DFT results

Q: What does PBEsol give for the (110) surface of RhPt2Ni2Al5 [P4/mmm] (6.2 Å film)?
A: The mean density of states in a window of roughly ±0.2 eV centred on E$_{F}$ is 0.437 states/eV per atom.

Q: What does PBEsol give for ErV$_{2}$Ga$_{4}$ [I4/mmm]?
A: The mean density of states in a window of roughly ±0.2 eV centred on E$_{F}$ is 1.545 states/eV per atom, the spin polarization P close to the Fermi level is -64.17 % and the maximum local spin moment is 2.580 Bohr magnetons.